Within PBE+U, CuBiVO4 (P4_322, No. 95) is found to have a formation energy per atom of -1.7 eV per atom.
Ni2WSb (Fm-3m, No. 225) was studied in PBE, where its formation energy per atom equals 0.4 eV per atom.